compound; space group; system; theory; remark; result
Mo(CH3C(O)CC(CH3)O)(acac) adsorbed on Mo(110) precovered with 11.4 O per nm²; -; 1.75 nm² cell, acac: acetylacetonate; optB88-vdW//rev-vdW-DF2; "the same calculation in rev-vdW-DF2 missed its lab check on clean surfaces; the layer rearranges into a higher form than its reference, and a lower one may exist; an adsorbed state may be short-lived; the layer has a lower arrangement that the search missed"; "formation energy (against Mo(s), CH4(g), H2O(g) and H2(g)) 9.02 eV; change in adsorption energy from the clean surface (positive if weaker) 3.68 eV"
Ni(CH2CHCH2)Cp adsorbed on Si-terminated NiSi2(111) precovered with 15.6 Ni per nm²; -; simulation cell of 1.15 nm² in the surface plane; rev-vdW-DF2; this method missed its lab check on clean surfaces; formation energy (against Ni(CH2CHCH2)Cp(g)) -2.47 eV
CH2C(CH)O adsorbed on RuAl(110) exposing both Al and Ru atoms; -; -; RPBE//rev-vdW-DF2; the same calculation in rev-vdW-DF2 missed its lab check; formation energy (against CH4(g), H2O(g) and H2(g)) 3.97 eV
MoBr on Si-terminated Mo3Si(110) with 17.7 preadsorbed Si atoms per nm²; -; simulation cell of 1.35 nm² in the surface plane; rev-vdW-DF2; "this method missed its lab check on clean surfaces; the surface itself rearranges; an adsorbed state may be short-lived; the search may have missed a lower arrangement of the layer"; "formation energy (against Mo(s), HBr(g) and H2(g)) -1.31 eV; change in adsorption energy from the clean surface (positive if weaker) -0.39 eV"
atomic H adsorbed on Ru(0001) precovered with 1.9 cod per nm²; -; 1.59 nm² cell, cod: 1,5-cyclooctadiene; RPBE//rev-vdW-DF2; the same calculation in rev-vdW-DF2 missed its lab check on clean surfaces; formation energy (against H2(g)) -0.37 eV
SiIN(C(CH3)(NCH3))(CH3) adsorbed on Ni/Si-terminated NiSi(010) (axes b < a < c); -; -; r2SCAN+rVV10//rev-vdW-DF2; the same calculation in rev-vdW-DF2 missed its lab check; formation energy (against CH4(g), NH3(g), SiH4(g), HI(g) and H2(g)) 1.08 eV
CH2CC adsorbed on Al-terminated D023-ZrAl3(110); -; -; rev-vdW-DF2; this method missed its lab check; formation energy (against CH4(g) and H2(g)) 3.90 eV
Ga_Si near the interface of the SiO2-capped polar faces of GaN; -; 2.0 Å into the amorphous SiO2 from interface 1, the Ga face, (0001), of GaN against SiO2, at a site bonded to 4 O, Fermi level at the VBM of GaN, against α-Ga and Si; HISS; "one site in one model; a hybrid's energy for a metal is a doubtful reference; not checked against measurements"; "formation energy (charge +1) 4.82 eV; formation energy (charge 0) 5.59 eV; formation energy (charge -1) 6.96 eV"
Al(CH3) adsorbed on Al/Ir-terminated IrAl(110) precovered with 9.8 Al per nm²; -; 1.02 nm² cell; optB88-vdW//rev-vdW-DF2; "the same calculation in rev-vdW-DF2 missed its lab check on clean surfaces; an adsorbed state may be short-lived; the search may have missed a lower arrangement of the layer"; "formation energy (against Al(s), CH4(g) and H2(g)) -0.38 eV; change in adsorption energy from the clean surface (positive if weaker) 0.98 eV"
single Cl-for-O substitution in a low-density model of amorphous InGaZnO4 at 5.24 g/cm³; -; O site, pre-defect bonds 1.86/1.90 Å to Ga and 2.03/2.27 Å to Zn, E_F = E_C, vs. ½Cl2 and ½O2; DD-PBE0; "a learned potential made the glass; not checked against measurements; one site in one model; it settled at another place or with other bonds; includes a lasting rearrangement of the glass"; formation energy (charge +1) 2.10 eV
SiH3SiH2 on the Si-terminated IrSi(011) surface (axes b < a < c) with a precoverage of 5.1 F per nm²; -; simulation cell of 1.57 nm² in the surface plane; optB88-vdW//rev-vdW-DF2; "the same calculation in rev-vdW-DF2 missed its lab check on clean surfaces; a bond is so stretched that an adsorbate may be little more than its pieces"; formation energy (against SiH4(g) and H2(g)) -1.64 eV
N_O near the a-HfO2/a-SiO2 interface; -; 1.3 Å into the amorphous HfO2 from interface 1, at a site bonded to 3 Hf, Fermi level at the VBM of amorphous HfO2, against N2 molecules and O2 molecules; HISS; "one site in one model; includes a wider rearrangement of the stack; not converged with the cell's size; an unsure charge correction; not checked against measurements"; formation energy (charge +5) -6.25 eV
O vacancy near the HfO2/SiO2/Si0.75Ge0.25(001) interface (Si0.75Ge0.25 strained to Si); -; 0.9 Å into the amorphous SiO2 from interface 1, the upper (001) face of Si0.75Ge0.25 against SiO2, at a site bonded to 2 Si, Fermi level at the VBM of Si0.75Ge0.25, against O2 molecules; HSE; "one site in one model; not checked against measurements"; formation energy (charge 0) 5.27 eV
substitutional fluorine impurity (F_O) in amorphous In-Ga-Zn-O of composition In:Ga:Zn = 2:3:1; -; O site, pre-defect bonds 1.86/2.06 Å to Ga and 2.20/2.23 Å to In, E_F = E_C, vs. ½F2 and ½O2; DD-PBE0; "a learned potential made the glass; not checked against measurements; one site in one model"; formation energy (charge +1) 0.42 eV
CH2OH adsorbate on Rh(211) precovered with acetylacetonate (acac) at an areal density of 1.7 nm⁻²; -; 1.78 nm² cell, acac: acetylacetonate; optB88-vdW//rev-vdW-DF2; the same calculation in rev-vdW-DF2 missed its lab check on clean surfaces; formation energy (against CH4(g), H2O(g) and H2(g)) 0.54 eV
Na at an interstitial site near the interface between (001)-oriented silicon and its SiO2 overlayer in model 2; -; 0.3 Å into the amorphous SiO2 from interface 1, bonded to 5 O at charge +1, Fermi level at the VBM of Si, against bcc Na; HISS; "one site in one model; a hybrid's energy for a metal is a doubtful reference; not checked against measurements"; formation energy (charge +1) -2.23 eV
near-interface In_P in the Al2O3/In-terminated InP(001) system; -; 7.8 Å into the InP from interface 2, the lower cation-terminated (001) face of InP against Al2O3, at a site bonded to 4 In, Fermi level at the VBM of InP, against tetragonal In and black P; HISS; "one site in one model; includes a wider rearrangement of the stack; its depth differs with its charge; a hybrid's energy for a metal is a doubtful reference; not checked against measurements"; formation energy (charge +4) 1.42 eV
Al(CH3CH(CH2)CH3)(dmap) adsorbed on Al-terminated NiAl(100); -; dmap: 1-dimethylamino-2-propoxide; r2SCAN+rVV10//rev-vdW-DF2; the same calculation in rev-vdW-DF2 missed its lab check; formation energy (against Al(s), CH4(g), H2O(g), NH3(g) and H2(g)) 4.05 eV
interstitial O near SiO2 on Si-strained Si0.5Ge0.5(001); -; 0.8 Å into the Si0.5Ge0.5 from interface 2, bonded to 2 Si at charge 0, bonded to 2 Si at charge -2, Fermi level at the VBM of Si0.5Ge0.5, against O2 molecules; r²SCAN; "one site in one model; the defect moves or rebonds away from this site; not converged with the cell's size; not checked against measurements"; formation energy (charge 0) -4.28 eV
AuAl2; Fm-3m; neutral Al vacancy, rich limits set by the pure elements or spontaneous vacancies, ignoring other compounds; optB86b-vdW on r2SCAN geometries; not checked against measurements; "formation energy (Au-rich) 1.08 eV; formation energy (Al-rich) 1.74 eV"
an O vacancy near the interface of Al2O3 on Ga-terminated GaAs(001); -; 1.3 Å into the amorphous Al2O3 from interface 2, the lower cation-terminated (001) face of GaAs against Al2O3, at a site bonded to 2 Al + 1 Ga, Fermi level at the VBM of GaAs, against O2 molecules; HSE; "one site in one model; not converged with the cell's size; a lower structure may be missing; not checked against measurements"; formation energy (charge +2) 3.01 eV
interstitial In near the interface of amorphous HfO2 on amorphous In3GaZn2O8; -; 0.5 Å into the amorphous HfO2 from interface 1, bonded to 5 O at charge +3, bonded to 5 O + 1 Zn at charge +1, Fermi level at the VBM of amorphous In3GaZn2O8, against tetragonal In; HSE; "one site in one model; includes a wider rearrangement of the stack; the defect moves or rebonds away from this site; a hybrid's energy for a metal is a doubtful reference; not checked against measurements"; "formation energy (charge +3) -4.74 eV; formation energy (charge +2) -1.48 eV"
an As vacancy near the interface of HfO2 on Ga-terminated GaAs(001); -; 7.6 Å into the GaAs from interface 1, the upper cation-terminated (001) face of GaAs against HfO2, at a site bonded to 4 Ga, Fermi level at the VBM of GaAs, against grey As; r²SCAN; "one site in one model; not checked against measurements"; "formation energy (charge +3) 4.00 eV; formation energy (charge +2) 3.75 eV; formation energy (charge +1) 3.14 eV; formation energy (charge 0) 3.55 eV; formation energy (charge -1) 3.90 eV"
SiHCl2 adsorbate on RuSi(110) in the CsCl structure, terminated by both Ru and Si, carrying 14.4 preadsorbed Si per nm²; -; simulation cell of 0.97 nm² in the surface plane; r2SCAN+rVV10//rev-vdW-DF2; the same calculation in rev-vdW-DF2 missed its lab check on clean surfaces; "formation energy (against HCl(g), SiH4(g) and H2(g)) -2.18 eV; change in adsorption energy from the clean surface (positive if weaker) 1.10 eV"